First-principles data

| Compound | Space group | System | Method | Result |
|---|---|---|---|---|
| C14H14N4O4 | P-1, No. 2 | +4.5% biaxial strain in the (100) plane, other dimensions held | DD-PBE0 | calculated lowest direct band-gap energy E_dir 5.196 eV |
| SiH4 | C2/c, No. 15 | - | HSE06+D3(BJ) | calculated lowest direct band-gap energy E_dir 7.733 eV |
| NaLaTi2O6 | P4/mmm | at 5 GPa | DFT-r2SCAN | calculated lowest direct band-gap energy E_dir 2.688 eV |
| CTe2 | P4_2/mnm, No. 136 | - | optB88-vdW | calculated lowest direct band-gap energy E_dir 1.408 eV |
| ZnBeSeTe | Pmm2, No. 25 | -3% biaxial strain in the (010) plane | DFT-HSE06 | calculated lowest direct band-gap energy E_dir 1.919 eV |
| Pb2KF5 | I4/mmm, No. 139 | - | DFT-HSE06 | calculated lowest direct band-gap energy E_dir 5.068 eV |
| Ag2SbAlTe4 | C2 | - | DFT-HSE06 | calculated lowest direct band-gap energy E_dir 1.426 eV; hole effective mass m_h* harmonically averaged over directions 0.464 m₀ |
| C12H12N2Te2 | P-1, No. 2 | at 4 GPa | DFT (LDA) | calculated lowest direct band-gap energy E_dir 1.022 eV |